First-principles data

MACE-MPA-0 (machine-learned potential) run on face-centered cubic nickel(111) slab, 8.0 Å thick film finished: specific surface energy = 2.63 J/m2; vs experiment: Ni (Fm-3m): mean surface energy 1.82 J/m²
GGA-PBE run on Ge1 Si1 W1 (I4mm), at a (001) biaxial strain of -1% finished: a = 3.254 Å, c = 8.120 Å
GGA-PBEsol run on 6R-tantalum disulfide, atomically thin sheet, 1 layer thick finished: density of states N(E) averaged over approximately E_F ± 0.2 eV = 0.493 states/eV per atom
PBE+rVV10L run on Sc2PtCdZn2 (Amm2) finished: density of states N(E) averaged over approximately E_F ± 0.4 eV = 0.747 states/eV per atom